DFT results

| crystal | system | method | remark | length of the new O-H bond in the product [Å] |
|---|---|---|---|---|
| amorphous SiO2 with 4.1 OH per nm² | etch step (*O)SiCl3 + HF(g) → *OH + SiCl3F(g) (HF breaking the last Si-O back bond; once the site has reacted with 2 HCl), at the Si that starts bonded to O at 1.61, Cl at 2.01, Cl at 2.03 and Cl at 2.04 Å, whose 1.61 Å bond breaks, 1.45 nm² cell | r2SCAN+rVV10 | one patch of a glass that a learned potential made; one site of one small amorphous model; the surface is metastable, as it has a lower form | 0.98 |